First-principles data

Crystal & Symmetry & Case & Functional & Remark & Result \\
\hline
MgAu2O4 & C2/c & neutral Mg-on-Au antisite, 28-atom cell, from the pure elements & PET-OMat-S (machine-learned potential) & - & E$_f$ -3.69 eV \\
FeSO4 & Pmn21 & (100) surface, 11.9 Å film & GAM & not the ground state & net magnetization 0.67 Bohr magnetons per atom \\
RbGaBiH & P3m1 & Te substituting for Bi, 25% Te & r2SCAN & - & unit-cell parameter a 4.611 Å; c-axis length 6.112 Å; relative change in volume per atom 1.229 % \\
orthorhombic CdHg$_4$SSe$_4$ & #44 & (010)-oriented surface, 8.6 Å film & LDA & doubtful: it includes the strain energy of another functional's geometry & E$_{surf}$ 0.40 J/m^2 \\
elpasolite cesium silver bismuth chloride & - & Pb on the Ag site, 1 in 4 & MACE-MPA-0 (machine-learned potential) & - & substitutional energy -0.94 eV \\
KNaSn2Cl6 & R3 & neutral Cl vacancy (site 1 of 2), 30-atom cell & TASK & - & total magnetic moment per cell 1 μ_B; maximum atom-resolved spin moment 0.400 μ_B \\
tetragonal BaCaZn & #107 & (100)-oriented surface, 13.5 Å film & r2SCAN & - & calculated band gap E$_g$ 0.00 eV \\
CuZn15 & P-6m2 & - & PBEsol & - & DOS within ~0.4 eV of E$_F$ 0.207 states/eV per atom \\
CsClF2 & Pnnm & (010) surface, 7.6 Å film & r2SCAN+D3(BJ)-ATM & - & ionization potential 7.32 eV \\
tetragonal Ta$_2$MoGa & #123 & (110)-oriented surface, 7.0 Å film & r2SCAN & - & WF 4.96 eV \\
monoclinic Sn$_5$Ge$_{11}$ & #6 & In on the Sn site (site 5 of 5), 1 in 10 & HSE06 & doubtful: it includes the strain energy of another functional's geometry & substitutional energy 0.17 eV \\
tetragonal Ti$_2$Pt$_9$Ge & #123 & neutral Ti vacancy, 24-atom cell & rev-vdW-DF2 & - & DOS within ~0.4 eV of E$_F$ 0.552 states/eV per atom \\